First-principles data

Formula; Space group; System; Theory; Remark; Result
bare Mo(110); -; "reaction OMe* → H2C=O* + H* (ligand's decomposition on a metal; following MeOH → OMe* + H), 1.12 nm² cell"; r²SCAN+rVV10; not checked against measurements; "reaction energy 0.15 eV; best-site reaction energy to the product, among the sites sampled -0.34 eV"
monoclinic HfO2; P21/c; interstitial Ru, charge +2, spin 1, about Ci symmetry, nucleus: O with 1 Ru at 2.00 Å and 3 Hf at 2.18 to 2.21 Å, 2.0 Å from the atom with the most spin, mean of 2 alike; DFT-HSE06; the ground state is unsure; integrated p spin density inside the atomic PAW sphere 0.036 electrons
a-In-Ga-O (cation ratio In:Ga = 1:5); -; "O atom (neighbours Ga at 1.85 Å (which has 4 O), Ga at 1.93 Å (5 O), Ga at 1.99 Å (5 O); 1.76 Å from the defect) at an O vacancy (charge +1; the missing O was bonded to 3 Ga; nearest metals Ga at 1.5 Å, Ga at 2.4 Å, Ga at 2.7 Å, Ga at 2.8 Å and Ga at 3.1 Å)"; LAK on r²SCAN geometries; "a learned potential made the glass; it may ionize in a larger cell; this form is never the stable one in HSE06"; "integrated s spin density within the atom's PAW sphere 0.007 electrons; p component of the local spin magnetization in the PAW sphere 0.035 electrons"
H at an interstitial site in a-InGaZnO4; -; site mean; DD-PBE0; "a learned potential made the glass; not checked against measurements"; E_m,min for one proton hop to another O, q = +1 0.70 eV
Rh; Fm-3m; free-standing 0.66 nm thick (111) film, 3 atomic layers, 300 K, current along [10-1]; DFT-r2SCAN; not checked against measurements; "width-normalised Sharvin conductance G_Sh/W 17.7 G₀/nm; G_ballistic/A 2.08 ×10¹⁵ S/m²; ballistic G/A as a fraction of the bulk value 0.899; electrical conductivity normalized to the bulk value for the same constant relaxation time 0.685"
isolated W atom on defective free-standing ML 1H-TaS2 (one V_S, upper S sublayer); -; adsorbed state for incidence from below; rev-vdW-DF2; -; "net Bader charge of W 0.75 e; W magnetic moment (Hirshfeld) 0.00 Bohr magnetons; total magnetisation 0 Bohr magnetons; d_min(W–S) 2.31 Å; d_min(W–Ta) 2.69 Å"
wurtzite AlN; -; nitrogen on the aluminum site (N_Al), total magnetic moment 1 μB for q = -1 and 2 μB for q = -2; HSE06 + one-dimensional multiphonon theory; "the carrier changes its orbital on the way; one vibration describes it poorly; such values missed their lab check badly, and real capture can be far faster"; "direct multiphonon-emission cross section for conduction-band electron capture at 300 K, q = -1 4.2e-21 cm²; direct multiphonon-emission cross section for conduction-band electron capture at 150 K, q = -1 3.6e-24 cm²; direct multiphonon-emission cross section for conduction-band electron capture at 450 K, q = -1 1.6e-19 cm²; electron trapping coefficient at 300 K via direct multiphonon emission, trap charge state -1 prior to capture 9e-14 cm³/s; apparent activation energy for thermally activated electron capture, from σ_n(T) near 300 K, capture at charge -1 0.26 eV"
a-Si3N4 with 4.3 NH2/nm² and 4.3 NH/nm²; -; "MoO2Cl2 adsorbed on a full inhibitor layer of butanoic acid (bound by nPrCOOH + NH2* → C4H7O2* + NH3; 4.3 per nm²), 1.16 nm² surface unit cell"; transition-state theory on r²SCAN+rVV10; "not checked against measurements; one patch of a glass that a learned potential made; the slab has a lower form; with estimated vibrations"; "Arrhenius E_des for intact molecular desorption at 400 °C 0.97 eV; log10 A (s⁻¹), molecular desorption, 400 °C 17.5; log10 of the first-order rate constant for molecular desorption in s⁻¹ at 250 °C 8.2; log10 of the first-order rate constant for molecular desorption in s⁻¹ at 400 °C 10.3; log10 of the first-order rate constant for molecular desorption in s⁻¹ at 550 °C 11.6"
Cu in place of one Al atom 2.8 Å below the Al-terminated RuAl(100) surface; -; -; rev-vdW-DF2; this method missed its lab check on pure metals; "ΔE_sub (Cu from Cu(s), Al to Al(s)) 2.08 eV; segregation energy ΔE_seg referenced to a like site 5.8 Å beneath the surface (negative values favour this site) -0.23 eV"
H-passivated Si(111) surface with one H per top-layer Si; -; ordered monolayer of the alkyne C10H18 (Si-H* + R-C≡CH → Si-CH=CHR*, R = octyl), coverage 3.13 molecules nm⁻², 2 per surface cell; rev-vdW-DF2; -; "total number of gauche linkages in the tails 0 per cell; average number of bonds formed with the substrate 1 per molecule; average adsorbate–substrate bond length d(C–Si) 1.88 Å"
amorphous 1:3:6 indium-gallium-zinc oxide; -; "O atom (bonded to 1 In, 1 Ga and 2 Zn; 3.37 Å from the defect) at an O vacancy (charge +2; the missing O was bonded to 1 Ga and 3 Zn; nearest metals Zn at 2.1 Å, Ga at 2.3 Å, Zn at 2.5 Å, Zn at 2.6 Å and Zn at 3.1 Å)"; LAK on r²SCAN geometries; "such values missed their lab check; a learned potential made the glass; includes a lasting rearrangement of the glass"; ¹⁷O NMR quadrupolar coupling parameter C_Q -2.69 MHz
4H-SiC; -; interstitial vanadium diffusion, path: the lowest for long-range travel within one plane, charge +2; DFT-PBEsol; "the supercell may bias an open shell's anisotropy; not checked against measurements"; "strain derivative of the migration barrier for biaxial strain in the (001) plane (tensile positive) 54 meV/%; minimum strain derivative of the migration barrier over orientations, uniaxial stress along [100] (tensile strain positive) -25 meV/%; highest change in migration barrier per unit tensile strain over all orientations, uniaxial stress along [100] 66 meV/%"
gaseous Zr(iPr)(OMe)3; -; name: isopropyltrimethoxozirconium; B2GP-PLYP-D3(BJ)//ωB97X-D3(BJ); not checked against measurements; "vertical IP 7.82 eV; ionization energy (adiabatic) 7.03 eV"
HfO2 in the orthorhombic Pbcn structure with 6.25% Ce substitution on the cation sublattice; -; polar-phase (001) in-plane lattice, ε_∥ = -1%, this phase in its lowest-energy epitaxial orientation, single quasirandom Hf30Ce2O64 supercell; r²SCAN+rVV10; -; "Bader charge of Ce (average) 2.44 e; Bader charge of Hf (average) 2.74 e; Bader charge of O (average) -1.36 e"
ferroelectric LiNbO3; R3c; interstitial Cu; DD-RSH-CAM; "a lower state may be missing; a charge may not be stable; the guest may have taken a host atom's site; this method missed its lab check on levels"; FWHM at 300 K of the luminescence from electron capture by a centre of charge +3 0.79 eV
amorphous 1:4:1 indium-gallium-zinc oxide; -; "O atom (bonded to 4 Ga; to 3 Ga without the defect; 2.64 Å from the defect) at an O vacancy holding one H (charge -1; as H on metal; the missing O was bonded to 3 Ga; nearest metals Ga at 1.5 Å, Ga at 1.6 Å, Ga at 2.1 Å, Ga at 2.7 Å and Ga at 3.4 Å)"; DFT-r2SCAN; "such values missed their lab check; a learned potential made the glass; metals trap two of the electrons, and in HSE06 such forms are almost never as stable as charge +1"; "¹⁷O NMR quadrupolar coupling parameter C_Q 2.42 MHz; electric-field-gradient (EFG) asymmetry η 0.57"